Simulation summary

Compound & System & Functional & Remark & Initial-state Zn 1s binding-energy shift (relative to its element's mean in the defect-free film) [eV] & Initial-state Zn 1s binding-energy shift (relative to the same atom without the defect) [eV] \\
\hline
amorphous Ga-Zn mixed oxide with a molar Ga-to-Zn ratio of 2:1 & Zn atom (bonded to 4 O; 3.00 Å from the defect) at interstitial H (charge -1; as H on metal; nearest metals Ga at 1.6 Å, Ga at 2.7 Å, Zn at 3.0 Å, Zn at 3.0 Å and Ga at 3.1 Å) & r2SCAN meta-GGA & not checked against measurements; a learned potential made the glass; usually not the lowest form at this charge; without the cell's charged background, about 0.2 eV higher per unit of positive charge; with the core hole its sign may differ & -0.81 & 0.06 \\
a-InGaZnO (In:Ga:Zn = 2:1:3) & Zn atom (bonded to 4 O; 3.10 Å from the defect) at an O vacancy holding one H (charge +1; as H on metal; the missing O was bonded to 1 In, 1 Ga and 1 Zn; nearest metals Zn at 1.9 Å, In at 2.2 Å, In at 3.0 Å, Zn at 3.1 Å and Zn at 3.1 Å) & r2SCAN meta-GGA & not checked against measurements; a learned potential made the glass; includes a lasting rearrangement of the glass; without the cell's charged background, about 0.2 eV higher per unit of positive charge; with the core hole its sign may differ & 0.64 & 0.65 \\
a-InGaZnO (In:Ga:Zn = 1:1:2) & Zn atom (neighbours O at 1.96, 1.98 and 2.03 Å; H at 1.73 Å; nearest metal Ga at 2.75 Å; 1.73 Å from the defect) at interstitial H (charge -1; as H on metal; nearest metals Zn at 1.7 Å, In at 2.0 Å, In at 2.8 Å, Zn at 3.1 Å and Ga at 3.4 Å) & r2SCAN meta-GGA & not checked against measurements; a learned potential made the glass; usually not the lowest form at this charge; without the cell's charged background, about 0.2 eV higher per unit of positive charge; with the core hole its sign may differ & 0.23 & 0.09 \\
amorphous Ga-Zn mixed oxide with a molar Ga-to-Zn ratio of 1:5 & Zn atom (bonded to 5 O; 3.36 Å from the defect) at an O vacancy (charge +2; the missing O was bonded to 4 Zn; nearest metals Zn at 1.9 Å, Zn at 2.0 Å, Zn at 2.3 Å, Zn at 2.4 Å and Ga at 2.9 Å) & r2SCAN meta-GGA & not checked against measurements; a learned potential made the glass; without the cell's charged background, about 0.2 eV higher per unit of positive charge; with the core hole its sign may differ & 0.06 & -0.11 \\